With r2SCAN, we obtain for ScZr$_3$N (space group Pm$\bar{3}$m, #221) a Sc 3d partial density of states at the Fermi level per eV per Sc atom of 1.34, a Zr 4d partial density of states at the Fermi level per eV per Zr atom of 0.82 and a N 2p partial density of states at the Fermi level per eV per N atom of 0.060. With r2SCAN, we obtain for LaAgGa$_2$ (space group Pnma, #62) a La 5d partial density of states at the Fermi level per eV per La atom of 0.17, a La 4f partial density of states at the Fermi level per eV per La atom of 0.029, an Ag 4d partial density of states at the Fermi level per eV per Ag atom of 0.009, a Ga 4s partial density of states at the Fermi level per eV per Ga atom of 0.017 and a Ga 4p partial density of states at the Fermi level per eV per Ga atom of 0.057. Calculations on Cu$_5$AlP (space group P4/mmm, #123) with r2SCAN yield a Cu 3d partial density of states at the Fermi level per eV per Cu atom of 0.12, an Al 3p partial density of states at the Fermi level per eV per Al atom of 0.44 and a P 3p partial density of states at the Fermi level per eV per P atom of 0.46. Calculations on LaIr$_3$P$_2$ (space group C2/m, #12) with r2SCAN yield a La 5d partial density of states at the Fermi level per eV per La atom of 0.19, a La 4f partial density of states at the Fermi level per eV per La atom of 0.046, an Ir 5d partial density of states at the Fermi level per eV per Ir atom of 0.24 and a P 3p partial density of states at the Fermi level per eV per P atom of 0.11. With r2SCAN, we obtain for Zr$_2$Pd$_9$In (space group P4/mmm, #123) a Zr 4d partial density of states at the Fermi level per eV per Zr atom of 0.34, a Pd 4d partial density of states at the Fermi level per eV per Pd atom of 0.066, an In 5s partial density of states at the Fermi level per eV per In atom of 0.067 and an In 5p partial density of states at the Fermi level per eV per In atom of 0.22. Calculations on YRhZnSi$_2$ (space group I$\bar{4}$m2, #119) with r2SCAN yield an Y 4d partial density of states at the Fermi level per eV per Y atom of 0.55, a Rh 4d partial density of states at the Fermi level per eV per Rh atom of 0.46, a Zn 3d partial density of states at the Fermi level per eV per Zn atom of 0.021 and a Si 3p partial density of states at the Fermi level per eV per Si atom of 0.26. Calculations on Zr$_2$Fe$_3$Ni$_4$ (space group C2/m, #12) with r2SCAN yield a Zr 4d partial density of states at the Fermi level per eV per Zr atom of 0.59, a Fe 3d partial density of states at the Fermi level per eV per Fe atom of 0.75 and a Ni 3d partial density of states at the Fermi level per eV per Ni atom of 0.51. With r2SCAN, we obtain for La2Rh4SbAs3 (space group P-4m2) a La 5d partial density of states at the Fermi level per eV per La atom of 0.56, a La 4f partial density of states at the Fermi level per eV per La atom of 0.11, a Rh 4d partial density of states at the Fermi level per eV per Rh atom of 0.56, a Sb 5s partial density of states at the Fermi level per eV per Sb atom of 0.050, a Sb 5p partial density of states at the Fermi level per eV per Sb atom of 0.25 and an As 4s partial density of states at the Fermi level per eV per As atom of 0.039.